We ran r2SCAN+rVV10 on Ce₅Zr₃O₁₆ (111) (C222, No. 21) and found that its surface energy is 1.4 J/m2.

We ran DFT (r2SCAN) on the (010) surface of Mg15WSi16O48 (Cm) and found that its surface energy is 0.8 J/m2.